First-principles data

HSE gives Pd3Se2 (space group R32, No. 155) a ΔEf of -0.40 eV per atom.
HSE predicts that Li6H2ClF3 (space group Cm, No. 8) has a calculated minimum direct energy gap of 5.596 eV, a shear modulus (VRH average) of 22.19 GPa, a Young's modulus (Voigt–Reuss–Hill average) of 53.65 GPa, a polycrystalline Poisson's ratio ν (Hill average) of 0.209, a polycrystalline longitudinal elastic wave velocity vl of 5.700 km s⁻¹ and an isotropic aggregate VS of 3.458 km s⁻¹.
PET-OMat-S (machine-learned potential) gives NiIn4 (space group Im-3m) a shear modulus (VRH average) of 17.86 GPa, a Young's modulus (Voigt–Reuss–Hill average) of 48.31 GPa, a C11 of 98.66 GPa, a C12 of 32.63 GPa, a C44 of 11.53 GPa and a polycrystalline Poisson's ratio ν (Hill average) of 0.353.
HSE predicts that Ca4As2ClI (space group R3m) (R3m order with 20% unlike pairs) has a calculated Eg of 2.18 eV.